First-principles data

According to MACE-MPA-0 (machine-learned potential), Ta4Co3 [No. 191] has a formation enthalpy of -0.2 eV per atom.
At the WC level, HfPdCuIn [F-43m] (remark: doubtful: it includes the strain energy of another functional's geometry) shows a formation enthalpy of -0.5 eV per atom.
At the DFT-r2SCAN level, BaAlCuTe2Se [No. 36] shows a formation enthalpy of -0.9 eV per atom.
According to BEEF-vdW, Mn7Al2 [P-3m1] (remark: doubtful: it includes the strain energy of another functional's geometry) has a formation enthalpy of -0.1 eV per atom.
According to DFT-PBEsol, AgScInAl [No. 47] has a formation enthalpy of -0.3 eV per atom.
At the DFT-PBEsol level, TaMoCo3Cu [No. 160] shows a formation enthalpy of 0.0 eV per atom.
According to DFT (LDA), HfRuSi [P-62m] (remark: doubtful: it includes the strain energy of another functional's geometry) has a formation enthalpy of -1.0 eV per atom.
At the DFT-r2SCAN level, Cu2Cr3NbS8 [R-3m] shows a formation enthalpy of -1.0 eV per atom.
According to MACE-MPA-0 (machine-learned potential), Sn2ZrGe3Se12 [P1] has a formation enthalpy of -0.4 eV per atom.
According to OFR2, C9Si7 [No. 156] (remark: doubtful: it includes the strain energy of another functional's geometry) has a formation enthalpy of 0.5 eV per atom.
At the PET-OMat-S (machine-learned potential) level, TiCrMn2Rh12 [No. 139] shows a formation enthalpy of -0.2 eV per atom.
According to DFT-r2SCAN, tungsten trisulphide [No. 14] (remark: doubtful: it includes the strain energy of another functional's geometry) has a formation enthalpy of -0.4 eV per atom.
At the DFT (LDA) level, C7H4BrNO [No. 4] (remark: doubtful: it includes the strain energy of another functional's geometry) shows a formation enthalpy of 0.0 eV per atom.
According to DFT-PBEsol, RbMgBiCl6 [No. 149] has a formation enthalpy of -1.6 eV per atom.
According to DFT (LDA), Sb2GeTe4 [No. 119] (remark: doubtful: it includes the strain energy of another functional's geometry) has a formation enthalpy of 0.0 eV per atom. When Sb2GeTe4 (phase not stated) is measured, the formation enthalpy is -92 kJ/mol.
According to rVV10, C11H15AgCl2N2O2 [No. 1] (remark: doubtful: the cell isn't fully relaxed) has a formation enthalpy of -0.3 eV per atom.
According to DFT-HSE06, CdInN [P4/nmm] (remark: doubtful: it includes the strain energy of another functional's geometry) has a formation enthalpy of 0.5 eV per atom.
At the DFT-PBEsol level, In4AsP3S8Se8 [No. 5] shows a formation enthalpy of -0.3 eV per atom.
At the DFT-r2SCAN level, rubidium tetrafluoroaurate [No. 123] shows a formation enthalpy of -1.8 eV per atom.
According to PET-OMat-S (machine-learned potential), Ir2Co8CuNi [No. 5] has a formation enthalpy of 0.1 eV per atom.
At the DFT (LDA) level, RuGe3O8 [No. 71] (remark: doubtful: it includes the strain energy of another functional's geometry) shows a formation enthalpy of -1.8 eV per atom.
At the DFT (LDA) level, Cs2CaCd2Te4 [No. 12] (remark: doubtful: it includes the strain energy of another functional's geometry) shows a formation enthalpy of -1.0 eV per atom.
At the DFT-PBEsol level, LiCd2GaTe4 [I-4] shows a formation enthalpy of -0.5 eV per atom.
At the DFT-PBEsol level, ZrNi2As2 [No. 139] shows a formation enthalpy of -0.6 eV per atom.
At the rev-vdW-DF2 level, Hf3Br2Cl4 [P3m1] shows a formation enthalpy of -1.6 eV per atom.
According to DFT-r2SCAN, Mn3Al2Ge [Cmmm] has a formation enthalpy of -0.2 eV per atom.
At the DFT (LDA) level, TiPdGe [No. 62] (remark: doubtful: it includes the strain energy of another functional's geometry) shows a formation enthalpy of -0.8 eV per atom.
According to PET-MAD-S 1.6 (machine-learned potential), MgGaF5 [No. 2] has a formation enthalpy of -3.1 eV per atom.
According to DFT-HSE06, TiPt5P [No. 123] (remark: doubtful: it includes the strain energy of another functional's geometry) has a formation enthalpy of -0.8 eV per atom.
At the PET-OMat-S (machine-learned potential) level, MgFeIr2 [No. 225] shows a formation enthalpy of -0.2 eV per atom.
According to optB86b-vdW, B2 CoFe [Pm-3m] has a formation enthalpy of 0.0 eV per atom.
At the DFT-r2SCAN level, KBaSrO6At [No. 216] shows a formation enthalpy of -1.8 eV per atom.